Computed values

[DFT (r2SCAN)] Tc3Cu/HfO2 interface (remark: a learned potential made the glass): separated-electrode WF = 4.196 eV, work of adhesion Wad for rigid separation = 2.164 J m⁻²
[r2SCAN+rVV10 with HSE06 band edges] vertical W0.75Mo0.25S2/ZrS2 heterostructure of monolayers: conduction band offset ΔEc (positive if lower in ZrS2) = 1.056 eV